PBEsol gives a neutral Al_Y center (next to 2 Al and 5 Ga) in ordered YGa0.75Al0.25 (#25) (32-atom cell, from the pure elements) a formation energy of 1.64 eV. GAM gives a neutral O_i center in C2HfN2Ti3 (#166) (32-atom cell, from the pure elements) (remark: doubtful: it includes the strain energy of another functional's geometry) a formation energy of 2.43 eV. rVV10 gives a neutral v_S center (site 2 of 6) in S3SeTaW (#6) (24-atom cell, from the pure elements) a formation energy of 2.98 eV. MACE-MPA-0 (machine-learned potential) predicts that a neutral v_Ge center in Cu9GeZn2 (#123) (48-atom cell, from the pure elements) has a formation energy of 1.01 eV. PBEsol gives a neutral v_Zn center (next to 7 Pt, 1 Rh and 4 Zn) in Pt5RhZn6 (#10) (24-atom cell) a near-Fermi-level density of states (DOS, window half-width ≈ 0.4 eV) of 0.340 states/eV per atom. HSE06 gives a Ga2Mg3Pd3(001) slab (#63) (19.6 Å film) (remark: doubtful: it includes the strain energy of another functional's geometry) a surface formation energy of 0.99 J/m^2. PBEsol gives a neutral v_Zn center (site 1 of 2) in ordered Mg0.5Zn0.5O (#21) (24-atom cell) a cell spin magnetic moment of 2 Bohr magnetons and a largest single-site spin moment (m_max) of 0.402 Bohr magnetons. AM05 gives a Ba2Hf3O8(110) slab (#12) (17.1 Å film) a computed band gap of 3.83 eV. PBEsol predicts that Co2Ga4Ru (#139) has an atomic volume of 13.7 Å^3/atom. PBEsol+D3(BJ) gives In substituting for Hg (site 4 of 4) in Hg3Se2Te (Pmm2) (1 in 12) a computed E_LUMO − E_HOMO of 0.000 eV. PBEsol predicts that BCl12Sc7 (#148) has a near-Fermi-level density of states (DOS, window half-width ≈ 0.4 eV) of 0.432 states/eV per atom. SevenNet-l3i5 (machine-learned potential) predicts that Al4Co3Ni2Ru3 (#10) has a bulk modulus K of 201 GPa. r2SCAN predicts that a neutral As_S center (site 2 of 2) in AsS2Sc4Si (#10) (32-atom cell) has a near-Fermi-level density of states (DOS, window half-width ≈ 0.4 eV) of 0.234 states/eV per atom. SOGGA gives Co3Fe4Ni2Pt (#99) a net magnetization of 1.79 μB per atom. r2SCAN+rVV10 predicts that Br3KSr (#63) has a computed band gap of 5.06 eV. rVV10 gives a Sn_S center in 2H-S2Ta (1 in 16) (remark: doubtful: the average over energy may be far from the value at the Fermi level itself, and can even change the other way) a near-Fermi-level density of states (DOS, window half-width ≈ 0.4 eV) of 0.570 states/eV per atom. BEEF-vdW gives Ga3Mg (#221) a near-Fermi-level density of states (DOS, window half-width ≈ 0.2 eV) of 0.352 states/eV per atom and a Fermi-surface average of vF of 12.51 10⁵ m/s. HSE06 gives an I6KMnSb(11-20) slab (#149) (3.8 Å film) a ⟨dNN⟩ of 2.798 angstrom, a slab thickness d between the centres of the outermost atoms of 3.818 angstrom and a shortest interatomic contact of 2.654 angstrom. PBEsol predicts that AgCu5 (Cmmm) (remark: without LO-TO splitting) has a highest optical phonon frequency at Γ of 239 1/cm. HISS+SOC predicts that an atomically thin sheet of AsNbO4 (#2) (1 layer) has an average electron effective mass of 1.88 m0. HSE03 predicts that TiV5 (#65) has a near-Fermi-level density of states (DOS, window half-width ≈ 0.2 eV) of 1.313 states/eV per atom. r2SCAN predicts that the (010) surface of HfW3C4 (C2/m) (6.2 Å film) has a surface formation energy of 2.86 J/m^2. WC gives a neutral H interstitial in HfNiAl5 (P4/mmm) (28-atom cell, from the pure elements) (remark: doubtful: it includes the strain energy of another functional's geometry) a formation energy of 0.08 eV. HISS+SOC gives the (11-20) surface of HgZn2S2Se (P3m1) (7.9 Å film) a computed band gap of 2.83 eV.